DFT results

Formula; Symmetry; Functional; Remark; Result
TiV3Zn2C2; P3m1; r2SCAN meta-GGA; -; formation enthalpy -0.47 eV/atom
Ni3Rh2Pt3; Immm; r2SCAN meta-GGA; -; calculated electronic band gap 0.00 eV
Pd9Ag2Sn; P4/mmm; r2SCAN meta-GGA; -; formation enthalpy -0.18 eV/atom
HfZr2Ga2; P4/mbm; r2SCAN meta-GGA; metallic, and in good metals electrons carry most of the heat; "ratio of bulk to shear moduli (K/G) 1.64; v_l 5.11 km s⁻¹; S-wave velocity V_S 2.96 km s⁻¹; mean sound speed 3.29 km s⁻¹; T_Debye 363 K; minimum lattice contribution to the thermal conductivity 0.84 W/(m K)"
orthorhombic InLaGe; #63; r2SCAN meta-GGA; -; volume per atom 25.8 Å^3/atom
orthorhombic Bi₃Y₂La; #71; r²SCAN+rVV10; -; "mean atoms-in-molecules (AIM) basin volume for La 24.1 Å³; mean atoms-in-molecules (AIM) basin volume for Y 18.0 Å³; mean atoms-in-molecules (AIM) basin volume for Bi 45.8 Å³"
rhombohedral CuPd₂Mg₄; #166; r2SCAN meta-GGA; -; "magnitude of C_Q(Cu) 3.67 MHz; highest ν_NQR(Cu) 1.84 MHz"
cubic ZnCo₂Ta; #225; r2SCAN meta-GGA; -; calculated fundamental gap including spin–orbit effects 0.00 eV
Cu2Au5Zn2; C2/m; r2SCAN meta-GGA; -; maximum ρλ over the transport axes 12.8 ×10⁻¹⁶ Ω m²
monoclinic CuMnSe₂O₈; #12; r²SCAN+U; -; "electron mass parallel to the b-axis 2.3 m_e; electron effective mass at 13° from the a axis 3.5 m_e; m_e* (13° from c*) 5.7 m_e"
Na2ThSnTe4; P2/m; r2SCAN meta-GGA; -; r²SCAN energy gap without spin-orbit interaction 0.99 eV
tetragonal Cu₂CsSe₂; #139; r2SCAN meta-GGA; -; "occupation n_5p per Cs atom 6.0; occupied Cs 5p band center relative to the Fermi level -9.02 eV; occupation n_3d per Cu atom 9.7; occupied Cu 3d band center relative to the Fermi level -2.26 eV; occupation n_4p per Se atom 5.0; occupied Se 4p band center relative to the Fermi level -3.09 eV"